DFT results

Task: estimate the r2SCAN+rVV10 result for hexagonal ZnO(11-20)/1:2 ordered perovskite Ba₃MgNb₂O₉(0001).
Answer: work of separation 1.37 J/m², shortest distance across 2.06 Å and interface dipole 3.07 eV

Q: What does r2SCAN+rVV10 give for rhombohedral RbHoS₂(10-14)/SiC(110) (F-43m)?
A: The work of separation is 1.28 J/m², the shortest distance across is 2.28 Å and the interface dipole is -2.14 eV.

Task: estimate the r2SCAN with HSE06 band edges result for V3Si on Ge(001).
Answer: electron barrier 0.641 eV and hole barrier 0.0121 eV

Q: What does r2SCAN+rVV10 give for the PtTe₂/1L WSSe (Se side down) contact?
A: The unrelaxed work of separation is 0.281 J/m², the spacing is 3.57 Å, the work function of the contact is 4.39 eV and the change of vacuum level on adding the sheet is 0.666 eV.

Task: estimate the r2SCAN+rVV10 result for hexagonal Hf₅Ge₃(0001)/fcc Cu(111).
Answer: work of separation 2.97 J/m², shortest distance across 2.38 Å and contact potential -1.84 eV

Q: What does r2SCAN+rVV10 with HSE06 band edges give for ScOBr/GeSe bilayer (remark: this method failed a lab check: barrier for holes)?
A: The hole barrier from the lower sheet into the upper is 3.13 eV.

Task: estimate the r2SCAN+rVV10 result for Im-3m Fe(110) on F-43m GaAs(110).
Answer: shortest distance across 2.40 Å and interface dipole 0.656 eV

Task: estimate the r2SCAN+rVV10 with HSE06 band edges result for rhombohedral RbSmS₂(10-11) on top of rhombohedral Sb₂Te₃(0001), lattice match 2 (remark: 4f levels left out).
Answer: valence offset (film less substrate) -0.834 eV and conduction offset (film less substrate) 2.04 eV

Task: estimate the r²SCAN result for the orthorhombic CaTiO₃ (121) surface (#62).
Answer: semilocal ionisation energy 6.80 eV and semilocal electron affinity 3.98 eV

Q: What does r2SCAN+rVV10 give for I23 Bi12GeO20(110) on Ia-3 Lu2O3(110)?
A: The work of separation is 1.37 J/m², the shortest distance across is 2.15 Å and the interface dipole is 0.833 eV.

Q: What does r2SCAN+rVV10 give for Fm-3m CaF2(110) on P-31m PbSb2O6(11-20)?
A: The work of separation is 0.773 J/m², the shortest distance across is 2.04 Å and the interface dipole is -1.58 eV.

Q: What does r2SCAN+rVV10 with HSE06 band edges give for trigonal MgCl₂(0001) on top of rhombohedral RbLaO₂(0001)?
A: The valence offset (film less substrate) is -6.14 eV and the conduction offset (film less substrate) is -3.89 eV.

Q: What does a dielectric-dependent hybrid with spin–orbit coupling give for NaNbO3/CaZr0.5Ge0.5O3 on KSbO3(001)?
A: The hole barrier from the first layer into the second is 0.500 eV, the calculated first layer's gap is 3.24 eV and the calculated second layer's gap is 6.31 eV.

Q: What does r2SCAN+rVV10 with HSE06 band edges give for hexagonal Zr₅Al₃C(10-10)/cubic SrTiO₃(100) (remark: this method failed a lab check: a barrier's change between two metals on one substrate)?
A: The electron barrier is 0.148 eV and the hole barrier is 3.19 eV.

Q: What does r2SCAN+rVV10 with HSE06 band edges give for cubic DyH₂(111)/tetragonal CaHCl(001) (remark: this method failed a lab check: a barrier's change between two metals on one substrate; 4f levels left out)?
A: The electron barrier is 0.355 eV and the hole barrier is 4.57 eV.

Q: What does r2SCAN+rVV10 give for InGa₂N₃ (#36)?
A: The shear modulus is 90 GPa and the Young's modulus is 231 GPa.